- diffusion of the O self-interstitial along the (110) twin boundary in monoclinic ZrO2, charge 0: DD-PBE0 (remark: the same calculation in r2SCAN missed its lab check) E<sub>m</sub> along [001] 1.63 eV, migration energy in the plane, orthogonal to [001] 1.85 eV, migration barrier along the easiest direction, referenced to bulk 0.40 eV, migration barrier in the easiest direction minus the bulk's, plus the segregation energy -0.01 eV
- Mo adatom on the Si-terminated (112) surface of C11b MoSi<sub>2</sub>, lowest-energy surface reconstruction found within the (1×1) cell: PBEsol (remark: the same calculation in r2SCAN missed its lab check on pure metals' adatoms; a lower path may exist; may depend on the cell's size; uses lower magnetic states in which it wasn't relaxed; this form of the face wouldn't be stable in equilibrium) migration barrier parallel to [11-1] 1.60 eV, migration energy E<sub>m</sub> for motion across [11-1] 1.61 eV, migration barrier across [11-1] relative to the lowest metastable state on the path 0.84 eV
- Ta in Im-3m, Fe migration by the vacancy mechanism, on Ta's site, paired with a vacancy of Ta: optB86b-vdW on r2SCAN geometries (remark: not checked against measurements) barrier to long-range 3D migration 1.56 eV, energy of the highest solute–vacancy exchange transition state above the lowest-energy solute–vacancy pair 1.56 eV, binding energy of the solute–vacancy pair (positive values mean binding) 0.37 eV
- theta-Al<sub>2</sub>O<sub>3</sub> in C2/m, Pd<sub>i</sub> diffusion, path: the lowest for long-range travel along one line, charge 0: HSE06 (remark: not checked against measurements) diffusion barrier 0.26 eV, ΔV<sub>m</sub> (> 0 if the migration barrier rises under compression) -1.2 Å^3, dE_m/dε for in-plane biaxial strain, (001) plane (ε > 0 in tension) 11 meV/%, strain sensitivity of the diffusion (migration) barrier, ∂E<sub>m</sub>/∂ε, uniaxial stress along [100], tension positive -4 meV/%
- diffusion of the pair of substitutional Zn and a vacancy on Ru sites along the Σ5 (310)[001] symmetric tilt grain boundary in CsCl-type RuAl: r2SCAN (remark: not checked against measurements) E<sub>m</sub> along [001] 1.80 eV
- hexagonal Zr in P6<sub>3</sub>/mmc, Pd diffusing by the vacancy mechanism, substitutional on the Zr site, paired with V_Zr: RPBE on r2SCAN geometries (remark: not checked against measurements) migration energy in the (001) plane 0.72 eV, upper-bound activation energy for migration in three dimensions 0.74 eV, energy of the highest solute–vacancy exchange transition state above the lowest-energy solute–vacancy pair 0.72 eV, binding energy of the solute–vacancy pair (positive values mean binding) 0.10 eV
- hexagonal AlTa<sub>2</sub>C in P6<sub>3</sub>/mmc, Ag diffusing by the vacancy mechanism, substitutional on the Al site, paired with V_Al: r2SCAN (remark: not checked against measurements; activation energies built on it missed their lab check) migration energy in the (001) plane 0.67 eV, energy of the highest solute–vacancy exchange transition state above the lowest-energy solute–vacancy pair 0.59 eV
- hexagonal Hf in P6<sub>3</sub>/mmc, Os diffusing by the vacancy mechanism, substitutional on the Hf site, paired with V_Hf: optB86b-vdW on r2SCAN geometries (remark: not checked against measurements) migration energy in the (001) plane 0.99 eV, upper-bound activation energy for migration in three dimensions 1.10 eV, energy of the highest solute–vacancy exchange transition state above the lowest-energy solute–vacancy pair 0.99 eV, binding energy of the solute–vacancy pair (positive values mean binding) 0.18 eV
- cubic NiSi<sub>2</sub> in Fm-3m, Cu<sub>i</sub> diffusion: RPBE on r2SCAN geometries (remark: not checked against measurements) barrier to long-range 3D migration 1.20 eV, solution energy at the highest saddle point, relative to bulk Cu 3.22 eV
- diffusion of the pair of substitutional P and a vacancy on Al sites in bulk Al3Sc: PBEsol (remark: the same calculation in r2SCAN missed its lab check) migration barrier E<sub>m</sub> 1.14 eV
- wurtzite ZnO in P63mc, Pd migration by the interstitial mechanism, path: the lowest for long-range travel, charge 0: HSE06 (remark: not checked against measurements) diffusion barrier 0.88 eV
- hexagonal WC in P-6m2, Y diffusing by the vacancy mechanism, substitutional on the W site, paired with V_W: r2SCAN (remark: not checked against measurements; activation energies built on it missed their lab check) migration energy in the (001) plane 4.27 eV, upper-bound activation energy for migration in three dimensions 4.49 eV, energy of the highest solute–vacancy exchange transition state above the lowest-energy solute–vacancy pair 1.23 eV
- orthorhombic Mo<sub>2</sub>C in Pbcn, Pt diffusing by the vacancy mechanism, substituting for Mo, with an Mo vacancy partner, cell setting a < c < b: PBEsol on r2SCAN geometries (remark: not checked against measurements; activation energies built on it missed their lab check) E<sub>m</sub> along [001] 2.88 eV, upper bound on the migration barrier within the (010) plane 2.89 eV, upper-bound activation energy for migration in three dimensions 2.98 eV, energy of the highest solute–vacancy exchange transition state above the lowest-energy solute–vacancy pair 2.20 eV
- trigonal Al<sub>3</sub>Ni<sub>2</sub> in P-3m1, Ir diffusing by the vacancy mechanism, substitutional on the Ni site, paired with V_Ni: optB86b-vdW on r2SCAN geometries (remark: not checked against measurements; activation energies built on it missed their lab check) migration energy in the (001) plane 3.00 eV, upper-bound activation energy for migration in three dimensions 3.05 eV, energy of the highest solute–vacancy exchange transition state above the lowest-energy solute–vacancy pair 3.05 eV
- hexagonal TiB<sub>2</sub> in P6/mmm, Ta diffusing by the vacancy mechanism, substitutional on the Ti site, paired with V_Ti: r2SCAN (remark: not checked against measurements; activation energies built on it missed their lab check) migration energy in the (001) plane 7.69 eV, upper-bound activation energy for migration in three dimensions 10.85 eV, energy of the highest solute–vacancy exchange transition state above the lowest-energy solute–vacancy pair 7.69 eV
- cubic RuSi in Pm-3m, Ir diffusing by the vacancy mechanism, substitutional on the Ru site, paired with V_Ru: RPBE on r2SCAN geometries (remark: not checked against measurements; an upper bound; activation energies built on it missed their lab check) barrier to long-range 3D migration 3.71 eV, energy of the highest solute–vacancy exchange transition state above the lowest-energy solute–vacancy pair 3.50 eV
- diffusion of the interstitial F in bulk CsCl-type IrAl: r2SCAN (remark: not checked against measurements) migration barrier E<sub>m</sub> 0.49 eV
- W in Im-3m, Rh migration by the vacancy mechanism, on W's site, paired with a vacancy of W: RPBE on r2SCAN geometries (remark: not checked against measurements) barrier to long-range 3D migration 1.64 eV, energy of the highest solute–vacancy exchange transition state above the lowest-energy solute–vacancy pair 1.01 eV, binding energy of the solute–vacancy pair (positive values mean binding) 0.59 eV
- cubic AlMo<sub>3</sub> in Pm-3n, Ru diffusing by the vacancy mechanism, substitutional on the Mo site, paired with V_Mo: RPBE on r2SCAN geometries (remark: not checked against measurements; an upper bound; activation energies built on it missed their lab check) E<sub>m</sub> along [001] 3.14 eV, upper-bound activation energy for migration in three dimensions 3.25 eV, energy of the highest solute–vacancy exchange transition state above the lowest-energy solute–vacancy pair 2.90 eV
- hexagonal MoP in P-6m2, Zn<sub>i</sub> diffusion: r2SCAN (remark: not checked against measurements) barrier to long-range 3D migration 1.70 eV, solution energy at the highest saddle point, relative to bulk Zn 6.17 eV
- orthorhombic HfO<sub>2</sub> in Pca2<sub>1</sub>, Co<sub>i</sub> diffusion, path: the lowest for long-range travel along one line, charge 0: r2SCAN (remark: not checked against measurements) diffusion barrier 1.58 eV, ΔV<sub>m</sub> (> 0 if the migration barrier rises under compression) 4.9 Å^3
- cubic TiRu in Pm-3m, Rh diffusing by the vacancy mechanism, substitutional on the Ru site, paired with V_Ru: r2SCAN (remark: not checked against measurements; an upper bound; activation energies built on it missed their lab check) barrier to long-range 3D migration 4.31 eV, energy of the highest solute–vacancy exchange transition state above the lowest-energy solute–vacancy pair 4.13 eV
- Rh in Fm-3m, Be migration by the vacancy mechanism, on Rh's site, paired with a vacancy of Rh: r2SCAN (remark: not checked against measurements) barrier to long-range 3D migration 1.17 eV, energy of the highest solute–vacancy exchange transition state above the lowest-energy solute–vacancy pair 0.41 eV, binding energy of the solute–vacancy pair (positive values mean binding) -0.01 eV
- cubic HfC in Fm-3m, Na<sub>i</sub> diffusion: r2SCAN (remark: not checked against measurements) barrier to long-range 3D migration 1.18 eV, solution energy at the highest saddle point, relative to bulk Na 9.87 eV